Calculated properties

formula & symmetry & case & theory & remark & theoretical band gap [eV] \\
\hline
YbCr2Si2 & I4/mmm & (100) surface, 3.7 Å film & mBEEF & 4f levels left out & 0.00 \\
ZrSc3Ir6In4 & Pm & - & HSE06 & - & 0.00 \\
CaLaSi2 & - & (001) film, about 13 Å thick (on the ordered crystal's own axes), with Ge for the outermost Si & HSE06 & - & 0.00 \\
FeCoPt$_{2}$ & I4/mmm & (100) surface plane, film thickness 7.5 Å & HSE06 & - & 0.00 \\